We ran HSE06-D3(BJ)//r²SCAN+rVV10 with a CCSD(T) cluster correction on the etch step (*O)SiCl3 + Cl2(g) → *OCl + SiCl4(g) (Cl2 breaking the last Si-O back bond; once the site has reacted with 2 HCl) on α-cristobalite SiO2(101) with 4.9 single silanols per nm² (1.63 nm² cell) (remark: not checked against measurements) and found that its initial-state adsorption energy Ead (negative for binding) is -0.28 eV, its reaction energy from separated reactants to separated products is 1.63 eV, its E(adsorbed products) − E(separated reactants) is 1.26 eV and its desorption energy E_des of the volatile product is 0.38 eV.

We ran DFT-r2SCAN on Hf on Ga's site next to Mg on Ga's site in β-Ga2O3 (space group C2/m) (charge 0, on the Ga site with 6 O at 1.94 to 2.07 Å, atom: O with 2 Ga at 1.86 to 2.02 Å, 1 Hf at 2.10 Å and 1 Mg at 2.19 Å, 2.1 Å from the defect) and found that its ground-state Bader charge of O is -1.36 e and its Δq_Bader(O) relative to the pristine bulk is -0.05 e.

When the step SiH4* → SiH3* + H* on Cl-precovered CsCl-type RuSi(110) (Ru/Si termination, 8.2 Cl nm⁻²) (supercell area of 0.97 nm²) is calculated with harmonic transition-state theory on optB88-vdW//rev-vdW-DF2 (remark: the same calculation in rev-vdW-DF2 missed its lab check on clean surfaces' barriers; the surface itself rearranges; the layer has a lower arrangement that the search missed; the layer rearranges into a higher form than its reference, and a lower one may exist; the search may have missed a lower arrangement of the layer), the base-10 logarithm of the forward reaction rate constant in s⁻¹ at 200 °C is 8.9, the base-10 logarithm of the forward reaction rate constant in s⁻¹ at 300 °C is 9.7 and the base-10 logarithm of the forward reaction rate constant in s⁻¹ at 400 °C is 10.2.

When interstitial H in amorphous In-W-Zn oxide (In:W:Zn = 3:1:2) (charge +1, as a hydroxyl whose O is bonded to W at 2.18 Å, In at 2.19 Å, with the next O 2.07 Å from H) is calculated with DFT-r2SCAN (remark: a learned potential made the glass; this method's wavenumbers just missed their lab check), the harmonic ν(O-H) is 3625 cm⁻¹, the O–H bond distance is 0.971 Å and the QB(H) is 0.58 e.

We ran DFT-PBEsol on the band of the antisymmetric B-F stretch of F bonded to B (one mode per cell) at the reacting site before the step F* + BF2* → BF3 (earlier: BF3 dissociates at its bond to F) on clean Rh(111) surface (1.0 nm² surface cell) (remark: not checked against measurements) and found that its IR intensity per cell with the field normal to the surface is 12 km/mol.

We ran PBE0-D3(BJ)/SMD//B3LYP-D4 with no outer waters on [Ge(C6H4O2)(OH)4]²⁻(aq) + C6H6O2(aq) ⇌ [Ge(C6H4O2)2(OH)2]²⁻(aq) + 2 H2O (ligand, in any protonation state: catecholate) (remark: not checked against measurements, and ωB97M-V/SMD's mean absolute error on binding constants is 9.3 log units) and found that its log_10 K (25 °C) is 11.4.

When the etch step (*Ge)(*GeH)2GeH + NH3(g) → (*GeH)2GeH(NH2) + *GeH (NH3 breaking the Ge-Ge back bond) on Ge(110), with one H on each top Ge atom (1.36 nm² cell) is calculated with transition-state theory on rev-vdW-DF2//r²SCAN+rVV10 (remark: r2SCAN+rVV10 missed its lab check on barriers), the decadic logarithm of the barrier-crossing frequency per vacant site in s⁻¹ from the gas at 1 Torr and 25 °C is -14.6, the decadic logarithm of the barrier-crossing frequency per vacant site in s⁻¹ from the gas at 1 Torr and 250 °C is -7.3, the decadic logarithm of the barrier-crossing frequency per vacant site in s⁻¹ from the gas at 1 Torr and 600 °C is -3.2, the common logarithm of the rate coefficient in s⁻¹ for crossing the barrier from the adsorbed state at 25 °C is -8.4 and the common logarithm of the rate coefficient in s⁻¹ for crossing the barrier from the adsorbed state at 250 °C is -0.4.

When the etch step (*Si)(*SiH)2SiH + F2(g) → (*Si)(*SiH)2SiF + HF(g) (F2 replacing H) on Si(110), with one H on each top Si atom (1.25 nm² cell) is calculated with HSE06-D3(BJ)//r²SCAN+rVV10 with a ωB97M-V cluster correction (remark: not checked against measurements; the molecule's second half may instead land elsewhere or escape), the E(adsorbed products) − E(separated reactants) is -6.83 eV and the desorption energy E_des of the volatile product is 0.10 eV.